First-principles data

formula & symmetry & theory & mean hole effective mass m$_h$* [mₑ] \\
\hline
ZnMgO$_2$ & #33 & r²SCAN, averaged at 300 K & 3.87 \\
Sr2SnO4 & Cmce & r²SCAN, averaged at 300 K & 5.64 \\